DFT results

With HSE06, we obtain for tetragonal BaBiS₂F(100) surface (space group P4/nmm) (6.3 Å film) an E_surf of 0.63 J/m^2.